Calculated properties

crystal	case	theory	remark	result
amorphous Al2O3 with 7.2 OH per nm²	reaction OH* + AcOH → OAc* + H2O (AcOH = acetic acid), 1.11 nm² cell	ωB97M-V//r²SCAN+rVV10	not checked against measurements; one patch of a glass that a learned potential made; the slab has a lower form	energy change of reaction from isolated reactants to adsorbed products -0.91 eV
Si₀.₅Ge₀.₅(100)-2×1 with one H saturating the dangling bond of each dimer atom	etch step (*Si)GeH3 + *Si-H → *Si + *Si + GeH4(g) (GeH4 leaving, with a neighbour's H; once the site has reacted with 2 H2), Ge site with initial Ge-H bond lengths of 1.53, 1.53 and 1.54 Å and Ge-Si of 2.39 Å, cleavage of the 2.39 Å bond, 1.22 nm² surface cell	transition-state theory on RPBE//r²SCAN+rVV10	r2SCAN+rVV10 missed its lab check on barriers; one random arrangement of the alloy	log10 of the barrier-crossing rate constant in s⁻¹ at 25 °C -16.6; log10 of the barrier-crossing rate constant in s⁻¹ at 250 °C -3.5; log10 of the barrier-crossing rate constant in s⁻¹ at 600 °C 3.5
an adlayer of NO on Al/Ni-terminated NiAl(110)	0.94 nm² cell	rev-vdW-DF2	not checked against measurements; at best metastable in rev-vdW-DF2	mean adsorption energy per adsorbate at 12.8 per nm² (negative values mean binding) -1.54 eV
melt-quenched amorphous InGaZnO₄ (quench rate 270 K/ps)	O atom (bonded to 1 In, 1 Ga and 1 Zn; 3.40 Å from the defect) at an O vacancy (charge 0; the missing O was bonded to 2 Ga and 1 Zn; nearest metals Zn at 1.6 Å, Ga at 1.8 Å, Ga at 1.8 Å, Zn at 3.2 Å and In at 3.4 Å)	DFT (r2SCAN)	not checked against measurements; a learned potential made the glass; with the core hole its sign may differ	O 1s XPS binding energy shift (initial-state approximation) referenced to the mean of all O sites in the defect-free film -0.67 eV; initial-state contribution to the O 1s binding energy shift, referenced to the same atom with no defect present 0.11 eV